B2NP (R3m) was studied in DFT-PBEsol, where its bulk modulus equals 222 GPa.